LAK on r2SCAN geometries predicts that an O atom (bonded to 1 In, 1 Ga and 2 Zn; 3.72 Å from the defect) at interstitial H (charge -1; as H on metal; nearest metals Ga at 1.6 Å, Ga at 2.6 Å, In at 2.7 Å, Zn at 2.9 Å and Ga at 3.0 Å) in InGaZnO$_4$ (amorphous) (remark: such values missed their lab check; a learned potential made the glass; usually not the lowest form at this charge) has a ¹⁷O quadrupolar coupling constant C_Q of 1.20 MHz.